{"formula": "MoPd2Cu", "sg": "Fmmm, orthorhombic", "xc": "r2SCAN", "density of states within about 0.4 eV of the Fermi level [states/eV per atom]": 0.850}
{"formula": "LiFe2B2", "sg": "I4/mmm, tetragonal", "case": "cell parameters taken from MgFe2B2", "xc": "HISS", "density of states within about 0.4 eV of the Fermi level [states/eV per atom]": 0.271, "largest spin moment on one atom [μB]": 2.711}
{"formula": "Y3Co7Pt2", "sg": "R-3m", "xc": "LDA", "density of states within about 0.4 eV of the Fermi level [states/eV per atom]": 1.314, "spin polarisation near the Fermi level [%]": -44.99, "largest spin moment on one atom [μB]": 1.120}
{"formula": "Sr4Au6AlGa", "sg": "Fmm2, orthorhombic", "xc": "r2SCAN+SOC", "density of states within about 0.4 eV of the Fermi level [states/eV per atom]": 0.505}
{"formula": "ScHf2Fe9", "sg": "R-3m, rhombohedral", "case": "under biaxial strain of +4.5% in the (0001) plane, other dimensions fixed", "xc": "PBEsol", "density of states within about 0.4 eV of the Fermi level [states/eV per atom]": 0.937, "spin polarisation near the Fermi level [%]": -1.97, "largest spin moment on one atom [μB]": 2.217, "mean in-plane stress, positive in tension [GPa]": 12.62}
{"formula": "VGa4", "sg": "Im-3m, cubic", "case": "cell parameters taken from MnGa4", "xc": "PBEsol", "density of states within about 0.4 eV of the Fermi level [states/eV per atom]": 0.836, "spin polarisation near the Fermi level [%]": -14.15, "largest spin moment on one atom [μB]": 0.381}
{"formula": "Mg4NiRhRu2Sb4", "sg": "I222", "xc": "r2SCAN", "density of states within about 0.4 eV of the Fermi level [states/eV per atom]": 0.501}
{"formula": "SnZnO2", "sg": "P4mm, tetragonal", "xc": "LAK", "density of states within about 0.4 eV of the Fermi level [states/eV per atom]": 0.140}